Computed values

[transition-state theory on rev-vdW-DF2//r2SCAN+rVV10] amorphous SiO2 surface with an OH density of 4.1 nm⁻², reaction C4H12NSi* + NH3 → C4H14N2Si + H* at a full inhibitor layer of bis(dimethylamino)dimethylsilane (bound by SiMe2(NMe2)2 + H* → SiC4H12N* + C2H7N; 2.1 per nm²), supercell area 1.45 nm², p_gas = 10 Pa (remark: r2SCAN+rVV10 missed its lab check on layers' densities and losses; one patch of a glass that a learned potential made; the loss may only thin the layer; the slab has a lower form): common logarithm of the net per-site reaction rate in s⁻¹ at 150 °C, competition from other reactions ignored = -9.7, common logarithm of the net per-site reaction rate in s⁻¹ at 250 °C, competition from other reactions ignored = -7.9, common logarithm of the net per-site reaction rate in s⁻¹ at 350 °C, competition from other reactions ignored = -6.6, common logarithm of the net per-site reaction rate in s⁻¹ at 450 °C, competition from other reactions ignored = -5.6
[r2SCAN+rVV10] one Al atom on free-standing monolayer 1H-MoS2 with Nb in place of one Mo (remark: not checked against measurements): Eb for penetration through the sheet, from the landing site = 4.96 eV
[ωB97M-V/SMD//B3LYP-D4] GeH(SiH3)2-GeH3/OH⁻ etch reaction (SiGe cluster model, Ge-Ge bond breaking, aqueous), with 3 extra water molecules treated explicitly, 1 mol L⁻¹ etchant, direct pathway involving no adduct (remark: this method missed its lab check; ωB97M-V's barriers for Ge and SiGe are far above those from measured etch rates): gas-phase electronic component of the free-energy barrier at 25 °C = -5.2 kJ mol⁻¹, continuum solvation contribution to ΔG‡ at 25 °C = 77.5 kJ mol⁻¹, ZPE contribution to ΔG‡ at 25 °C = -5.0 kJ mol⁻¹, thermal enthalpy contribution to the Gibbs free energy of activation at 25 °C = -0.2 kJ mol⁻¹, contribution of the entropy of activation to ΔG‡ at 25 °C (−TΔS‡) = 50.5 kJ mol⁻¹
[r2SCAN+rVV10//rev-vdW-DF2] splitting of surface-bound NH3 into surface-bound NH2 and one hydrogen adatom on the (001) face of beta-Mo2N terminated by molybdenum and nitrogen (remark: not checked against measurements; the program warned about an electronic state): reaction energy at infinite separation of the adsorbed species = -0.26 eV
[PBEsol ΔSCF on r2SCAN+rVV10 geometries] bare W(110), surface W atom (bonded to H and 10 W, and to S of the adsorbate; level with the adsorbate-free surface's top heavy atom) beside reacted BuSH (split into C4H9S (on W) and H (on W)), coverage 0.88 per nm² (remark: its lab check passed, but had no case like this; other products may be lower): W 4f7/2 binding energy (referenced to the Fermi level, calibrated to one measured line) = 31.27 eV, tungsten 4f7/2 core-electron binding energy shift (ΔCEBE) from the same level in the substrate = -0.13 eV
[r2SCAN with HSE06 band edges] zircon (ZrSiO4), copper interstitial, at the chemical-potential limit giving the lowest formation energy, Δμ(Cu) = 0 eV (elemental reference) (remark: a lower state may be missing; not checked against measurements): defect formation energy ΔHD,q (q = +2, EF = EV) = -2.47 eV, defect formation energy ΔHD,q (q = +1, EF = EV) = -0.39 eV, defect formation energy ΔHD,q (q = -1, EF = EV) = 10.69 eV, formation energy ΔEf with the Fermi level at the center of the bandgap = 2.83 eV
[HSE06 on r2SCAN geometries] amorphous In-Ga-Zn oxide (In:Ga:Zn = 2:1:1), O atom (bonded to 1 In, 1 Ga and 1 Zn at 1.83 to 2.13 Å), defect-free, quenched sample 2 (remark: such values missed their lab check; a learned potential made the glass): nuclear quadrupole coupling constant C_Q of ¹⁷O = 5.18 MHz
[DD-PBE0 on HSE06 geometries] monoclinic ZnGaInO4 in P2/m, vanadium-for-gallium substitution, Ga and Zn ordered in rows, charge +1, spin 1/2, about Cs symmetry, nucleus: In with 6 O at 2.14 to 2.22 Å, 3.63 Å from the atom with the most spin, mean of 2 alike (remark: the isotropic part lacks core polarization): isotropic part of the ¹¹⁵In hyperfine interaction = 40.1 MHz, ¹¹⁵In anisotropic HF coupling A_aniso (A∥ = A_iso + 2A_aniso) = 2.15 MHz
[transition-state theory on HSE06-D3(BJ)//r2SCAN+rVV10] amorphous MoO3 with 4.1 OH/nm² (model of the native oxide on Mo), reaction O-H* + MoO2Br2 → O-MoO2Br* + HBr, supercell area 1.46 nm², p_gas = 10 Pa (remark: r2SCAN+rVV10 missed its lab check on sticking probabilities; an upper limit; from a constrained structure, not a true saddle; one patch of a glass that a learned potential made; with estimated vibrations): common logarithm of the net per-site reaction rate in s⁻¹ at 150 °C, competition from other reactions ignored = -4.1, common logarithm of the net per-site reaction rate in s⁻¹ at 250 °C, competition from other reactions ignored = -3.6, common logarithm of the net per-site reaction rate in s⁻¹ at 350 °C, competition from other reactions ignored = -3.1, common logarithm of the net per-site reaction rate in s⁻¹ at 450 °C, competition from other reactions ignored = -2.8
[r2SCAN-D4//PBE0-D3(BJ)] the gas-phase reaction Nb(NtBu)(NEt2)3 + SiH4 → Nb(NtBu)H(NEt2)2 + SiH3(NEt2) (remark: not checked against measurements): heat of reaction at 298 K (ΔH, negative if exothermic) = 51.4 kJ mol⁻¹
[DFT (PBEsol)] Mo-for-Ni substitution at the Σ5 (310)[001] symmetric tilt grain boundary in NiAl of CsCl type, area per solute atom of 0.78 nm² (remark: not checked against measurements): Δ(2γ_int) per solute atom in the Rice-Wang model, solute at its most stable site on either fracture surface (negative = embrittling) = 0.42 eV
[DFT (PBEsol)] O atom at the Cu/Ta2N coincidence interface with Cu(111) parallel to Ta-terminated trigonal Ta2N(0001), solute coverage 1 atom per 0.72 nm², 13:9 coincidence cell, 13.9° rotation, Ta2N strained -1.2% and -1.2% (remark: the same calculation in r2SCAN missed its lab check; an idealized interface, with no sites tried inside the Ta2N; the conductor would break within itself first): free-surface minus interface segregation energy per solute atom (Rice-Wang, negative = embrittling), with the solute on the Cu fracture surface = 0.48 eV
[r2SCAN-D4//ωB97X-D3(BJ)] gas-phase DEA reaction MoO2H2 + e⁻ → MoO2H + H⁻ (remark: not checked against measurements): thermochemical reaction threshold ΔE(0 K) = 2.31 eV
[HSE06 + Boltzmann transport with a constant mean free path] rock-salt ZrN, crystal structure from r2SCAN (remark: not checked against measurements): transverse orbital magnetoresistance ratio averaged over three axes for field times mean free path of 100 T nm = 0.57 %, transverse orbital magnetoresistance ratio averaged over three axes for field times mean free path of 1000 T nm = 8.8 %, longitudinal orbital MR (three-axis average, field × mean free path = 100 T nm) = 0.38 %, longitudinal orbital MR (three-axis average, field × mean free path = 1000 T nm) = 3.5 %
[DFT (PBEsol)] a 2-atom Ag cluster on monolayer 1T-HfS2, unreacted with the surface (remark: the same calculation in r2SCAN+rVV10 missed its lab check): energy of the heaped or upright form less the flat-lying form = 0.26 eV
[r2SCAN-D4//ωB97X-D3(BJ)] dipolar dissociation (DD) channel e⁻ + C2F5CN → F⁻ + [CF2CF2CN]⁺ + e⁻ (gas phase), parent molecule: pentafluoropropionitrile (remark: not checked against measurements): thermochemical reaction threshold ΔE(0 K) = 11.34 eV
[DFT (r2SCAN)] cubic Rh in Fm-3m, freestanding (100) thin film (t = 0.76 nm), thickness: 4 atomic layers, adsorbate: F (ordered, top side only), coverage: 6.9 atoms/nm² (remark: this method missed its lab check on elements' work functions; magnetic here, unlike the bulk, perhaps spuriously): WF (avg. of top and bottom faces) = 5.80 eV
[vdW-DF2] NiCp2 adsorbed on bare Mo(110), coverage 0.89 per nm², reacted: split into NiC10H9 (on Mo) and H (on Mo), 6 Ni-C and 1 C-H bonds opened (remark: the same calculation in r2SCAN+rVV10 missed its lab check; other products may be lower): E_ads for reactive adsorption from the gas phase (negative if exothermic) = -3.39 eV
[r2SCAN+rVV10] Si(111), with one OH on each top Si atom, reaction O-H* + HfCl4 → O-HfCl3* + HCl (first ligand exchange), 1.15 nm² surface cell: ZPE shift of the initial-state adsorption energy (before reaction) = 0.05 eV, ZPE(separated products) − ZPE(separated reactants) = -0.10 eV
[DFT (r2SCAN)] SiGe (space group F-43m) doped with 7.3×10²⁰ cm⁻³ Ga occupying 3.12% of the Ge sublattice, ordered alloy, periodic dopants in charge state q = 0, undoped lattice parameters from r2SCAN (remark: the same calculation in HSE06 missed its lab check): relative SOC shift of the hole optical mass in the pristine crystal under equivalent rigid-band hole doping = 8 %
[LAK on r2SCAN geometries] In-Ga-Zn oxide (amorphous, 10:1:1 metal atomic ratio), In atom (bonded to 6 O at 2.10 to 2.28 Å), quenched structure 2, no defects (remark: such values missed their lab check, which had only other elements; a learned potential made the glass): ¹¹⁵In quadrupolar coupling constant C_Q = 79 MHz
[DFT (r2SCAN)] Cl-for-O substitution in amorphous Ga-Zn oxide with 1 Ga to every 5 Zn, former O site (4 × Zn, originally 1.90, 1.95, 1.99, 2.06 Å), EF at CB edge, vs. 1/2 Cl2 and 1/2 O2 (remark: a learned potential made the glass; not checked against measurements; one site in one model; in a larger cell the conduction band may take its electrons; includes a lasting rearrangement of the glass): formation energy in charge state -1 = 2.86 eV
[B2GP-PLYP-D3(BJ)//ωB97X-D3(BJ)] gas-phase DEA reaction RuF(CO)3 + e⁻ → Ru(CO)3 + F⁻ (remark: not checked against measurements): thermochemical reaction threshold ΔE(0 K) = 0.57 eV
[rev-vdW-DF2] gaseous W(C5Me5)(CH2SiMe3)O2 (CH2SiMe3 has SMILES C[Si](C)(C)[CH2-]), from the crystal with space group Pnma, 4 formula units per primitive cell: permanent dipole moment = 5.37 D, average W–O bond length = 1.748 Å, average W–C bond length = 2.399 Å